Relaxed structures from a DFT study of an N vacancy near the interface of HfO2 on GaN(0001)

They can include metastable forms and reference structures, such as a clean host or a free molecule. Learned potentials proposed many of the starting structures, and made any amorphous part.

A periodic cell (Ga75H4Hf36N74O73, charge -1), relaxed in r2SCAN:
262
Lattice="11.4785 0 0 -0.4415 11.47 0 0.3635 -0.1144 23.3649" pbc="T T T"
N 6.744 0.444 0.071
N 0.599 1.7 0.145
N 8.965 2.634 0.074
N 5.799 3.438 0.072
N 2.58 4.035 0.113
N 10.987 4.766 0.125
N 1.826 7.078 0.149
N 10.334 7.929 0.13
N 4.886 6.437 0.154
N 7.046 8.658 0.226
N 4.195 9.372 0.212
N 8.034 5.681 0.28
N 9.359 10.945 0.3
N 3.716 1.059 0.35
Ga 4.384 4.615 0.73
Ga 2.846 10.669 0.705
Ga 8.515 0.865 0.77
Ga 10.743 2.964 0.815
Ga 7.572 3.825 0.782
Ga 1.262 5.315 0.812
Ga 9.867 6.155 0.84
Ga 0.65 8.657 0.764
Ga 8.879 9.086 0.771
Ga 5.435 1.675 0.866
Ga 2.273 2.251 0.898
Ga 3.521 7.65 0.936
Ga 5.876 10.095 0.856
Ga -0.295 11.46 0.888
Ga 6.644 6.889 0.966
N 8.49 0.737 2.739
N 4.444 4.588 2.728
N 2.784 10.697 2.701
N 5.406 1.548 2.798
N 2.287 2.268 2.829
N 10.681 2.983 2.785
N 7.577 3.805 2.755
N 1.341 5.294 2.766
N 9.754 6.055 2.787
N 9.002 9.065 2.765
N 5.861 9.953 2.806
N -0.351 11.422 2.801
N 6.638 6.86 2.869
N 3.447 7.628 2.861
Ga 0.984 10.004 3.119
Ga 6.729 0.264 3.421
Ga 3.625 0.981 3.39
Ga 0.524 1.727 3.44
Ga 8.908 2.517 3.401
Ga 5.799 3.342 3.397
Ga 2.695 4.072 3.407
Ga 11.073 4.774 3.419
Ga 8.003 5.582 3.437
Ga 4.829 6.363 3.437
Ga 7.196 8.65 3.424
Ga 4.053 9.411 3.39
Ga 9.359 10.88 3.384
Ga 1.547 7.123 3.491
Ga 10.416 7.768 3.494
N 0.949 10.093 5.245
N 3.606 0.97 5.346
N 9.334 10.905 5.349
N 6.711 0.227 5.367
N 0.505 1.732 5.386
N 8.901 2.509 5.37
N 5.802 3.297 5.355
N 2.706 4.048 5.371
N 11.089 4.791 5.393
N 8.007 5.571 5.393
N 4.911 6.345 5.385
N 7.135 8.637 5.38
N 4.053 9.389 5.353
N 1.825 7.075 5.456
N 10.187 7.849 5.463
Ga 2.692 10.639 5.933
Ga 11.123 11.383 5.937
Ga 8.477 0.716 6.003
Ga 5.373 1.492 5.962
Ga 2.281 2.247 5.969
Ga 10.665 3.009 6.028
Ga 7.574 3.783 5.997
Ga 4.473 4.563 5.994
Ga 1.374 5.301 6.039
Ga 9.771 6.067 6.05
Ga 6.68 6.858 6.012
Ga 3.583 7.616 6.01
Ga 0.491 8.363 6.024
Ga 8.889 9.137 6.04
Ga 5.806 9.909 5.992
N 5.385 1.475 7.907
N 2.281 2.251 7.92
N 4.488 4.557 7.941
N 5.801 9.898 7.949
N 2.705 10.654 7.907
N 11.102 11.425 7.919
N 8.471 0.705 7.963
N 10.671 3.021 8.009
N 7.585 3.779 7.954
N 1.377 5.305 8.008
N 9.773 6.071 8.012
N 6.677 6.859 7.98
N 3.584 7.613 7.98
N 0.484 8.368 7.997
N 8.886 9.146 8.004
Ga 3.615 0.972 8.514
Ga 5.804 3.256 8.532
Ga 6.695 0.199 8.581
Ga 0.534 1.721 8.579
Ga 8.892 2.483 8.584
Ga 2.731 4.024 8.554
Ga 7.996 5.574 8.599
Ga 4.906 6.341 8.603
Ga 1.818 7.103 8.609
Ga 7.121 8.651 8.643
Ga 4.038 9.401 8.585
Ga 0.941 10.165 8.563
Ga 9.362 10.915 8.637
Ga 11.093 4.818 8.66
Ga 10.192 7.864 8.651
N 3.641 0.986 10.444
N 6.701 0.187 10.533
N 5.813 3.239 10.46
N 2.768 4.016 10.493
N 4.029 9.406 10.549
N 0.934 10.183 10.502
N 0.565 1.744 10.563
N 8.891 2.464 10.559
N 7.973 5.568 10.551
N 4.879 6.34 10.573
N 1.796 7.1 10.603
N 10.181 7.862 10.62
N 7.112 8.667 10.599
N 9.379 10.923 10.61
N 11.104 4.838 10.675
Ga 5.39 1.476 11.148
Ga 2.372 2.244 11.122
Ga 10.673 3.006 11.076
Ga 7.546 3.762 11.061
Ga 4.529 4.512 11.13
Ga 1.472 5.26 11.147
Ga 0.464 8.433 11.124
Ga 2.706 10.703 11.083
Ga 8.44 0.653 11.182
Ga 6.666 6.882 11.151
Ga 3.565 7.645 11.19
Ga 11.58 -0.036 11.259
Ga 9.697 6.102 11.315
Ga 5.767 9.93 11.278
Ga 8.877 9.147 11.353
O 10.596 2.788 12.928
O 7.518 3.656 12.929
H 8.855 9.243 12.904
O 2.508 11.018 12.865
O 5.35 1.287 12.95
O 2.515 2.368 13.016
O 4.831 4.224 12.954
O 2.088 5.255 12.953
O 6.421 6.896 12.994
O 0.627 8.62 13.001
O 0.336 0.075 13.129
O 8.298 0.6 13.113
O 9.233 6.218 13.092
O 3.394 7.863 13.078
O 5.633 9.921 13.139
Hf 8.821 2.454 13.918
Hf 1.546 7.037 13.886
Hf 0.706 1.93 13.984
Hf 6.477 5.104 14.092
Hf 3.918 0.832 14.165
Hf 5.145 8.039 14.181
Hf 1.238 10.189 14.339
Hf 3.38 4.348 14.354
O 4.727 6.034 14.621
O 11.449 5.973 14.676
Hf 6.896 11.068 14.667
Hf 9.446 6.175 15.028
O 6.834 8.986 14.97
O 8.948 4.105 15.062
O 1.875 0.801 15.156
O 1.512 3.414 15.186
O 3.092 10.449 15.166
O 10.467 1.831 15.352
O 2.432 5.912 15.425
O 5.573 0.405 15.535
O 7.767 1.707 15.548
O 3.984 2.538 15.467
O 1.476 8.27 15.475
O 7.451 6.336 15.598
O 6.043 4.097 15.771
O -0.146 10.147 15.793
O 8.566 10.701 15.866
O 4.311 8.383 16.109
O 9.706 7.926 16.242
Hf 0.71 4.937 16.327
Hf 10.727 0.177 16.664
Hf 6.002 2.233 16.705
Hf 7.838 8.808 16.659
Hf 4.21 10.402 16.846
Hf 9.365 3.133 16.916
O 10.011 5.245 16.872
Hf 2.997 7.136 16.992
Hf 2.507 2.221 17.061
O 6.265 10.193 17.094
Hf 0.01 8.594 17.195
O 4.661 5.85 17.298
O 2.433 4.364 17.381
Hf 6.679 5.472 17.432
O 11.423 3.513 17.513
O 0.724 6.588 17.515
O 0.862 1.149 17.564
O 7.534 3.467 17.602
O 3.577 0.53 17.683
O 6.869 7.52 17.93
O 2.062 8.909 17.858
O 9.791 1.428 18.022
O 4.431 2.845 18.118
O 10.639 10.213 18.178
O 6.129 0.919 18.34
O 8.204 9.561 18.663
Hf 3.832 4.757 18.82
O 8.436 5.856 18.808
O 4.462 9.796 18.816
Hf 10.409 5.704 18.854
O 3.102 6.752 19.049
O 10.491 7.717 19.112
Hf 6.393 10.566 19.147
Hf 11.526 2.274 19.173
O 2.111 2.704 19.307
O 5.877 4.874 19.259
Hf 4.332 1.157 19.616
O 10.1 3.778 19.577
Hf 2.873 8.929 19.705
Hf 7.902 7.61 19.75
Hf 9.662 10.473 19.933
O 2.404 10.792 20.237
O 11.342 0.602 20.303
O 8.363 0.162 20.409
O 6.452 8.946 20.47
O 5.72 0.057 20.726
O 5.577 2.508 20.689
O 1.416 5.14 20.739
O 1.393 7.903 20.845
O 3.933 4.712 20.972
O 9.067 8.748 21.015
O 10.093 5.942 21.053
O 4.025 7.935 21.124
O 7.961 3.427 21.247
Hf 6.168 4.409 21.172
O 6.897 6.469 21.203
O 11.223 9.881 21.159
O 3.003 1.541 21.314
O 11.66 2.889 21.256
Hf 10.889 7.87 21.344
Hf 1.494 0.004 21.508
Hf 7.112 1.329 21.477
Hf 2.124 3.371 21.477
Hf 2.671 6.464 21.484
Hf 9.998 3.961 21.644
Hf 5.786 8.052 22.104
H 4.018 1.06 22.699
H 8.278 5.801 22.655
H 9.777 10.794 22.65
N 1.443 10.322 23.259

A periodic cell (Ga75H4Hf36N74O73, net moment 1 μB), relaxed in r2SCAN:
262
Lattice="11.4785 0 0 -0.4415 11.47 0 0.3635 -0.1144 23.3649" pbc="T T T"
N 6.727 0.423 0.078
N 8.955 2.61 0.08
N 5.785 3.394 0.08
N 2.568 3.989 0.114
N 10.981 4.734 0.14
N 4.89 6.398 0.133
N 1.847 7.026 0.094
N 10.297 7.892 0.099
N 0.572 1.616 0.178
N 7.023 8.638 0.215
N 4.179 9.349 0.218
N 8.025 5.653 0.278
N 9.341 10.922 0.318
N 3.688 1.002 0.371
Ga 0.632 8.524 0.586
Ga 4.372 4.582 0.72
Ga 8.848 9.069 0.74
Ga 2.819 10.616 0.74
Ga 8.495 0.846 0.773
Ga 10.737 2.923 0.817
Ga 7.556 3.798 0.78
Ga 1.261 5.283 0.786
Ga 9.856 6.127 0.828
Ga 5.859 10.078 0.846
Ga 5.41 1.64 0.873
Ga 2.251 2.213 0.892
Ga 6.632 6.867 0.95
Ga 3.535 7.614 0.897
Ga -0.318 11.393 0.943
N 8.478 0.74 2.745
N 4.434 4.575 2.721
N 8.948 9.085 2.745
N 2.726 10.654 2.737
N 5.382 1.532 2.805
N 2.266 2.262 2.829
N 10.681 2.979 2.79
N 7.574 3.807 2.755
N 1.334 5.342 2.755
N 9.775 6.088 2.785
N 3.493 7.62 2.831
N 5.841 9.957 2.801
N -0.356 11.365 2.849
N 6.642 6.851 2.857
Ga 0.974 10.025 3.341
Ga 6.717 0.261 3.428
Ga 3.601 0.971 3.4
Ga 8.901 2.519 3.407
Ga 5.789 3.332 3.395
Ga 2.683 4.073 3.401
Ga 11.077 4.781 3.416
Ga 8.007 5.583 3.434
Ga 4.847 6.34 3.431
Ga 1.662 7.152 3.449
Ga 7.157 8.647 3.42
Ga 4.054 9.406 3.396
Ga 9.324 10.885 3.404
Ga 0.512 1.714 3.452
Ga 10.305 7.838 3.473
N 0.944 10.115 5.337
N 6.7 0.227 5.371
N 3.594 0.972 5.352
N 0.493 1.734 5.393
N 8.893 2.511 5.372
N 5.795 3.299 5.351
N 2.694 4.054 5.362
N 11.083 4.798 5.383
N 8.003 5.577 5.386
N 4.9 6.346 5.378
N 1.806 7.094 5.413
N 10.192 7.86 5.432
N 7.127 8.636 5.375
N 4.043 9.39 5.356
N 9.322 10.907 5.362
Ga 8.462 0.722 6.013
Ga 5.365 1.497 5.966
Ga 2.27 2.253 5.976
Ga 10.655 3.018 6.032
Ga 7.566 3.788 5.997
Ga 4.464 4.562 5.992
Ga 1.366 5.311 6.026
Ga 9.766 6.072 6.041
Ga 6.67 6.858 6.012
Ga 3.576 7.618 6.01
Ga 0.483 8.363 6.049
Ga 8.876 9.141 6.046
Ga 5.801 9.909 6
Ga 2.707 10.652 5.977
Ga 11.096 11.405 5.981
N 11.531 -0.036 7.942
N 5.376 1.48 7.908
N 2.271 2.256 7.924
N 4.479 4.56 7.937
N 2.703 10.66 7.932
N 8.462 0.709 7.968
N 10.664 3.029 8.008
N 7.577 3.784 7.95
N 1.37 5.316 7.993
N 9.766 6.081 8
N 6.667 6.862 7.976
N 3.571 7.615 7.974
N 0.476 8.37 8.004
N 8.88 9.146 8.002
N 5.793 9.899 7.952
Ga 3.609 0.984 8.53
Ga 5.796 3.26 8.533
Ga 6.684 0.203 8.586
Ga 0.526 1.732 8.594
Ga 8.884 2.49 8.586
Ga 2.721 4.032 8.554
Ga 7.988 5.579 8.596
Ga 4.897 6.343 8.603
Ga 1.811 7.106 8.62
Ga 7.113 8.651 8.647
Ga 4.034 9.4 8.597
Ga 0.933 10.17 8.575
Ga 9.348 10.917 8.649
Ga 11.086 4.827 8.655
Ga 10.182 7.867 8.661
N 6.691 0.191 10.534
N 3.633 0.994 10.455
N 5.804 3.244 10.459
N 2.757 4.024 10.491
N 7.966 5.574 10.545
N 0.925 10.187 10.509
N 0.556 1.75 10.571
N 8.883 2.47 10.559
N 4.87 6.344 10.57
N 1.788 7.104 10.606
N 10.172 7.867 10.623
N 7.104 8.669 10.6
N 4.02 9.407 10.554
N 9.37 10.924 10.616
N 11.095 4.843 10.667
Ga 2.362 2.252 11.13
Ga 10.664 3.013 11.079
Ga 7.537 3.768 11.057
Ga 4.519 4.516 11.129
Ga 1.461 5.264 11.15
Ga 0.456 8.438 11.131
Ga 2.698 10.708 11.086
Ga 8.431 0.658 11.179
Ga 5.385 1.481 11.155
Ga 6.658 6.884 11.153
Ga 3.557 7.647 11.197
Ga 11.57 -0.032 11.266
Ga 9.688 6.105 11.311
Ga 5.759 9.933 11.279
Ga 8.866 9.149 11.361
O 10.589 2.794 12.932
O 7.504 3.66 12.924
H 8.842 9.243 12.911
O 2.494 11.026 12.866
O 5.355 1.283 12.957
O 2.502 2.38 13.023
O 4.814 4.222 12.953
O 2.07 5.259 12.957
O 6.405 6.895 12.994
O 0.617 8.625 13.005
O 0.323 0.079 13.137
O 8.295 0.603 13.104
O 9.224 6.221 13.084
O 3.383 7.865 13.083
O 5.625 9.924 13.138
Hf 8.809 2.461 13.91
Hf 1.534 7.043 13.893
Hf 0.694 1.932 13.989
Hf 6.459 5.1 14.092
Hf 3.914 0.829 14.163
Hf 5.133 8.035 14.187
Hf 3.361 4.348 14.35
Hf 1.226 10.195 14.341
O 4.71 6.03 14.622
Hf 6.879 11.075 14.643
O 11.435 5.98 14.679
Hf 9.428 6.185 15.02
O 6.815 8.996 14.973
O 8.935 4.106 15.057
O 1.875 0.808 15.16
O 1.488 3.412 15.203
O 3.084 10.446 15.163
O 10.457 1.842 15.366
O 2.419 5.916 15.433
O 5.563 0.397 15.54
O 7.753 1.705 15.532
O 3.979 2.538 15.455
O 1.454 8.277 15.483
O 7.432 6.333 15.587
O 6.034 4.097 15.779
O 11.326 10.162 15.803
O 8.548 10.715 15.867
O 4.293 8.378 16.117
O 9.693 7.94 16.233
Hf 0.695 4.949 16.328
Hf 10.705 0.18 16.672
Hf 6.003 2.225 16.701
Hf 7.828 8.828 16.655
Hf 4.196 10.395 16.847
Hf 9.357 3.137 16.907
O 9.98 5.26 16.86
Hf 2.513 2.212 17.038
Hf 2.98 7.134 17.007
O 6.244 10.181 17.115
Hf -0.006 8.593 17.185
O 4.649 5.856 17.308
O 2.42 4.349 17.375
Hf 6.676 5.463 17.425
O 0.72 6.595 17.516
O 0.84 1.196 17.551
O 7.531 3.453 17.596
O 11.383 3.593 17.596
O 3.555 0.519 17.689
O 6.88 7.509 17.917
O 2.053 8.909 17.863
O 9.791 1.436 18.036
O 4.426 2.835 18.1
O 10.634 10.209 18.193
O 6.11 0.921 18.349
O 8.196 9.572 18.661
Hf 3.828 4.732 18.798
O 8.419 5.813 18.816
O 4.436 9.823 18.832
Hf 10.395 5.635 18.858
O 3.08 6.735 19.076
O 10.438 7.666 19.116
Hf 11.527 2.271 19.186
Hf 6.379 10.571 19.153
O 2.14 2.689 19.321
O 5.868 4.856 19.253
Hf 4.307 1.155 19.616
O 10.069 3.732 19.63
Hf 7.904 7.595 19.722
Hf 2.85 8.964 19.711
Hf 9.638 10.485 19.943
O 11.353 0.593 20.311
O 2.35 10.792 20.276
O 8.345 0.169 20.42
O 6.441 8.933 20.449
O 5.696 0.057 20.736
O 5.541 2.511 20.693
O 1.364 5.125 20.691
O 1.35 7.919 20.826
O 3.902 4.711 20.956
O 9.037 8.753 21.005
O 10.066 5.911 21.07
O 3.998 7.959 21.125
Hf 6.16 4.408 21.163
O 6.886 6.465 21.184
O 11.178 9.882 21.207
O 11.678 2.868 21.285
O 7.934 3.419 21.267
Hf 10.841 7.848 21.284
O 2.971 1.515 21.352
Hf 2.14 3.365 21.442
Hf 2.642 6.453 21.379
Hf 7.08 1.331 21.488
Hf 1.445 0 21.562
Hf 9.989 3.933 21.668
Hf 5.776 8.037 22.071
H 3.996 0.991 22.718
H 8.281 5.774 22.651
H 9.791 10.788 22.669
N 1.406 10.232 23.341

A periodic cell (Ga75H4Hf36N74O73, charge +1), relaxed in r2SCAN:
262
Lattice="11.4785 0 0 -0.4415 11.47 0 0.3635 -0.1144 23.3649" pbc="T T T"
N 10.319 7.895 0.021
Ga 0.69 8.481 0.002
N 1.055 10.329 0.037
N 6.742 0.441 0.076
N 8.953 2.636 0.093
N 5.781 3.429 0.094
N 0.607 1.637 0.163
N 2.58 4.027 0.169
N 11.002 4.742 0.177
N 4.903 6.428 0.16
N 1.921 7.045 0.164
N 7.054 8.657 0.2
N 4.197 9.374 0.229
N 3.683 1.022 0.34
N 8.052 5.669 0.267
N 9.367 10.958 0.303
Ga 8.89 9.095 0.693
Ga 8.508 0.872 0.778
Ga 10.739 2.941 0.824
Ga 7.555 3.824 0.794
Ga 4.382 4.612 0.751
Ga 1.272 5.316 0.832
Ga 9.89 6.154 0.815
Ga 5.888 10.099 0.844
Ga 2.84 10.636 0.758
Ga 5.413 1.665 0.857
Ga 2.274 2.245 0.916
Ga 3.585 7.648 0.945
Ga 6.668 6.885 0.95
Ga -0.298 11.41 0.956
N 8.497 0.774 2.743
N 4.457 4.604 2.743
N 8.958 9.135 2.708
N 2.723 10.662 2.75
N 5.391 1.553 2.792
N 2.286 2.287 2.844
N 10.705 3.006 2.796
N 7.598 3.842 2.761
N 1.362 5.396 2.793
N 9.821 6.149 2.779
N 5.863 9.988 2.796
N 6.679 6.879 2.854
N 3.557 7.657 2.86
N -0.326 11.383 2.857
Ga 6.736 0.292 3.425
Ga 3.617 0.992 3.413
Ga 8.922 2.55 3.413
Ga 5.81 3.354 3.4
Ga 2.706 4.103 3.419
Ga 11.102 4.815 3.422
Ga 8.045 5.619 3.435
Ga 4.895 6.361 3.449
Ga 10.297 7.919 3.436
Ga 7.177 8.679 3.412
Ga 4.086 9.446 3.418
Ga 0.988 10.063 3.45
Ga 9.341 10.923 3.402
Ga 0.531 1.741 3.467
Ga 1.75 7.198 3.454
N 6.722 0.249 5.366
N 3.618 0.995 5.358
N 0.514 1.761 5.402
N 8.916 2.535 5.373
N 5.819 3.32 5.351
N 2.717 4.077 5.373
N 11.105 4.824 5.383
N 8.032 5.605 5.383
N 4.927 6.369 5.388
N 1.825 7.127 5.407
N 10.237 7.894 5.389
N 7.157 8.66 5.366
N 4.068 9.419 5.37
N 0.969 10.159 5.399
N 9.346 10.933 5.357
Ga 11.549 -0.028 6.007
Ga 8.481 0.745 6.012
Ga 5.39 1.519 5.97
Ga 2.291 2.276 5.987
Ga 10.675 3.045 6.037
Ga 7.59 3.813 5.997
Ga 4.49 4.583 5.998
Ga 1.388 5.337 6.027
Ga 9.795 6.105 6.03
Ga 6.698 6.883 6.016
Ga 3.602 7.642 6.018
Ga 8.906 9.165 6.038
Ga 5.832 9.931 6.005
Ga 2.743 10.683 6.007
Ga 0.509 8.39 6.067
N 5.397 1.493 7.907
N 2.291 2.269 7.931
N 7.596 3.799 7.947
N 4.499 4.575 7.938
N 2.728 10.675 7.95
N 11.546 -0.017 7.957
N 8.481 0.722 7.964
N 10.683 3.047 8.009
N 1.39 5.332 7.99
N 9.787 6.103 7.988
N 6.687 6.878 7.974
N 3.591 7.627 7.975
N 0.494 8.382 8.009
N 8.902 9.157 7.992
N 5.818 9.91 7.953
Ga 3.633 1 8.537
Ga 5.814 3.274 8.532
Ga 6.704 0.215 8.585
Ga 0.543 1.75 8.601
Ga 8.902 2.503 8.582
Ga 2.741 4.047 8.555
Ga 8.008 5.595 8.588
Ga 4.918 6.355 8.606
Ga 1.832 7.117 8.626
Ga 4.059 9.409 8.603
Ga 0.952 10.185 8.575
Ga 9.362 10.928 8.649
Ga 11.105 4.846 8.651
Ga 10.199 7.881 8.665
Ga 7.136 8.661 8.651
N 6.709 0.192 10.529
N 3.655 0.996 10.458
N 5.813 3.248 10.455
N 2.774 4.028 10.49
N 7.98 5.579 10.533
N 0.94 10.188 10.505
N 0.569 1.757 10.578
N 8.898 2.474 10.553
N 4.886 6.348 10.573
N 1.804 7.107 10.608
N 10.185 7.874 10.622
N 7.121 8.668 10.605
N 4.039 9.406 10.557
N 9.381 10.925 10.613
N 11.11 4.853 10.663
Ga 7.549 3.775 11.037
Ga 2.382 2.254 11.12
Ga 10.675 3.025 11.072
Ga 4.535 4.521 11.136
Ga 1.479 5.266 11.149
Ga 0.471 8.439 11.125
Ga 2.713 10.707 11.074
Ga 8.446 0.661 11.171
Ga 5.408 1.485 11.151
Ga 6.673 6.882 11.162
Ga 3.573 7.648 11.2
Ga 11.583 -0.034 11.252
Ga 9.698 6.11 11.301
Ga 5.776 9.934 11.278
Ga 8.88 9.153 11.365
O 10.588 2.804 12.928
O 7.49 3.641 12.897
H 8.851 9.253 12.917
O 2.497 11.001 12.857
O 5.398 1.258 12.954
O 2.521 2.336 13.006
O 4.824 4.218 12.963
O 2.095 5.251 12.954
O 6.397 6.859 13.004
O 0.622 8.615 12.998
O 0.327 0.053 13.129
O 8.305 0.598 13.1
O 9.194 6.228 13.062
O 3.387 7.851 13.088
O 5.639 9.919 13.136
Hf 0.698 1.91 13.941
Hf 8.803 2.459 13.885
Hf 1.53 7.024 13.885
Hf 3.942 0.787 14.129
Hf 6.484 5.069 14.105
Hf 5.117 7.991 14.204
Hf 1.222 10.173 14.33
Hf 3.38 4.342 14.365
O 11.411 5.965 14.636
Hf 6.872 11.041 14.612
O 4.723 6.01 14.651
O 8.826 4.124 15.021
Hf 9.4 6.205 14.997
O 6.789 8.978 14.977
O 1.473 3.397 15.124
O 1.891 0.814 15.164
O 3.082 10.42 15.153
O 10.441 1.844 15.346
O 4.013 2.483 15.421
O 2.407 5.909 15.419
O 5.577 0.345 15.546
O 7.744 1.721 15.539
O 1.421 8.275 15.474
O 7.404 6.348 15.622
O 5.975 4.085 15.802
O -0.15 10.187 15.796
O 8.52 10.692 15.881
O 4.245 8.325 16.139
O 9.68 7.936 16.23
Hf 0.668 4.899 16.264
Hf 10.663 0.176 16.661
Hf 6.001 2.184 16.698
Hf 7.785 8.765 16.665
O 9.945 5.259 16.784
Hf 4.179 10.332 16.844
Hf 2.524 2.109 16.916
Hf 9.293 3.119 16.868
Hf 2.93 7.068 17.049
Hf 0.003 8.576 17.146
O 6.213 10.113 17.141
O 2.417 4.213 17.25
Hf 6.573 5.441 17.432
O 4.532 5.804 17.373
O 0.754 6.54 17.43
O 0.832 1.258 17.57
O 7.486 3.436 17.6
O 11.285 3.644 17.608
O 3.515 0.428 17.699
O 6.772 7.485 17.945
O 2.033 8.851 17.909
O 9.759 1.444 18.011
O 4.317 2.708 18.148
O 10.625 10.196 18.166
O 6.114 0.885 18.351
O 8.194 9.511 18.646
O 8.377 5.82 18.736
Hf 3.695 4.574 18.828
Hf 10.335 5.581 18.773
O 4.402 9.829 18.872
O 10.636 7.608 19.062
Hf 6.392 10.523 19.147
Hf 11.502 2.332 19.193
O 5.775 4.757 19.247
O 2.938 6.637 19.186
O 1.934 3.145 19.461
Hf 4.334 1.004 19.631
O 10.015 3.748 19.643
Hf 7.81 7.538 19.742
Hf 2.841 8.915 19.753
Hf 9.652 10.471 19.91
O 11.416 0.573 20.243
O 8.37 0.138 20.396
O 2.388 10.745 20.351
O 6.435 8.917 20.467
O 5.517 2.422 20.731
O 5.736 -0.015 20.755
O 9.045 8.697 20.911
O 3.839 4.644 20.986
O 9.919 5.923 21.012
O 1.215 5.243 21.08
O 1.395 8.009 21.12
O 4.028 7.955 21.126
O 2.863 1.549 21.204
Hf 6.099 4.332 21.154
O 6.812 6.418 21.177
Hf 10.818 7.768 21.152
O 11.149 9.864 21.212
O 11.528 2.818 21.326
O 7.899 3.376 21.257
Hf 2.733 6.384 21.434
Hf 1.427 -0.004 21.544
Hf 7.108 1.291 21.475
Hf 1.97 3.379 21.55
Hf 9.915 3.952 21.677
Hf 5.773 8.039 22.104
H 8.289 5.797 22.644
H 3.993 1.009 22.688
H 9.822 10.845 22.654
